1. V2SF4 (space group P4/nmm, #129): r²SCAN energy of formation -2.6 eV per atom
2. YCu6O8 (space group Fm-3m): r2SCAN+U volume 13 Å³ per atom
3. calcium aluminum phosphide CaAl5P3 (space group P2_1/m, #11): r²SCAN energy of formation -0.6 eV per atom
4. MoLiAsS (space group P6_3mc, #186): r2SCAN+rVV10 energy of formation -0.8 eV per atom
5. SnLiPS (space group Pca2_1, #29): r²SCAN shear modulus 21 GPa, Young's modulus 53 GPa
6. calcium molybdenum phosphide CaMo3P (space group P-6m2, #187): r²SCAN density 6.41 g/cm³, energy above competing phases 710 meV/atom, cohesive energy 4.30 eV/atom, states at Fermi level 0.74 per eV per atom
7. titanium vanadium sulfide TiVS2 (space group P-3m1, #164): r²SCAN density 4.32 g/cm³, energy above competing phases 65 meV/atom, cohesive energy 5.24 eV/atom, states at Fermi level 0.23 per eV per atom
8. aluminum boride AlB8 (space group Pm, #6): r²SCAN density 2.65 g/cm³, energy above competing phases 28 meV/atom, cohesive energy 5.91 eV/atom, states at Fermi level 0.02 per eV per atom